Computed values

- La2Ni5Si3 (No. 72): r2SCAN meta-GGA number of 5d electrons per lanthanum atom in filled states 2.4, La 5d-band center vs. EF (occupied states) -2.83 eV, number of 4f electrons per lanthanum atom in filled states 0.2, La 4f-band center vs. EF (occupied states) -1.96 eV, number of 3d electrons per nickel atom in filled states 8.9, Ni 3d-band center vs. EF (occupied states) -2.03 eV
- Ba2AcUO6 (No. 14): r2SCAN+U magnetization 0.064 T
- Zn2B2O5 (P-1): r2SCAN shifted to the HSE06 gap direct absorption edge (α = 1 μm⁻¹) 6.25 eV, calculated onset–gap separation (E_onset − E_gap) 0.50 eV, direct absorption edge (α = 10 μm⁻¹) 7.68 eV, α_direct at λ = 589 nm 0.00 per μm, maximum theoretical PV efficiency for a 0.5-micrometer-thick absorber (direct absorption only) 0.0 %
- ZrNbB4 (No. 71): r2SCAN meta-GGA D(EF) 0.24 per eV per atom